DFT results

crystal & space group & system & functional & result \\
\hline
RbMnVBr6 & #149 & neutral Br vacancy defect, 27-atom cell, from the pure elements & DFT (PBEsol) & energy of formation 1.88 eV \\
Nb3Pd & #65 & - & HSE12s & calculated band gap Eg 0.00 eV \\